Calculated properties

Within r²SCAN+D3(BJ)+SOC, a (10-10) slab of Rh2Au3Zn4 in P-3m1 (11.1 Å film) (remark: doubtful: it includes the strain energy of another functional's geometry) is found to have a surface energy per unit area of 2.0 J/m^2.

Within HSE06, Sc9NbGe6 in P-6 (close pair) (remark: doubtful: the average over energy may be far from the value at the Fermi level itself, and can even change the other way) is found to have a near-Fermi-level density of states (DOS, window half-width ≈ 0.4 eV) of 0.422 states/eV per atom.

A (11-20) slab of BiGaTeO6 in P312 (5.2 Å film) was studied in TM (remark: doubtful: it includes the strain energy of another functional's geometry), where its surface energy per unit area equals 1.2 J/m^2.

SrPbGe in Pnma was studied in HSE06, where its calculated band gap Eg equals 0.0 eV.

Within PET-MAD-S 1.6 (machine-learned potential), the neutral sulfur vacancy (VS) in ordered SnS0.5Se0.5 in R3m (28-atom cell, from the pure elements) (remark: doubtful: it includes the strain energy of another functional's geometry) is found to have a defect formation energy of 2.5 eV.

Within PET-OMat-S (machine-learned potential), Fe4Pt4Ni5 in I4/m is found to have a Voigt–Reuss–Hill shear modulus of 70.61 GPa, a VRH Young's modulus of 188.6 GPa, an elastic stiffness coefficient c11 of 265.3 GPa, an elastic stiffness coefficient c12 of 152.2 GPa, an elastic stiffness coefficient c13 of 162.6 GPa and an elastic stiffness coefficient c33 of 235.9 GPa.

Within HSE06, Bi substituting for V in VCo3 in Pm-3m (1 in 8) is found to have a ΔE_sub of 2.5 eV.

Within HSE06, Nb substituting for Hf in MgHfPt2Bi2 in Fdd2 (1 in 4) is found to have a calculated HOMO-LUMO gap of 0.000 eV.

Lu substituting for Sb in rhombohedral Sb2Te3 in R-3m (1 in 14) was studied in HSE06+D3(BJ), where its calculated widest gap in the density of states around EF equals 0.733 eV and its calculated HOMO-LUMO gap equals 0.733 eV. Measurements on undoped Sb2Te3 (R-3m) find a band gap of 0.3 eV (300 K).

Within TASK, a (0001) slab of Mg4IrCu2 in R-3m (14.1 Å film) is found to have a work function of 2.9 eV.

Within PBEsol, a (010) slab of Ti3Mo5 in C2/m (9.0 Å film) is found to have a surface energy per unit area of 2.6 J/m^2.

Within PET-OMat-S (machine-learned potential), neutral antisite iridium on the zinc sublattice (IrZn) in ZnIr2Sn2 in P-3m1 (30-atom cell, from the pure elements) is found to have a defect formation energy of 1.3 eV.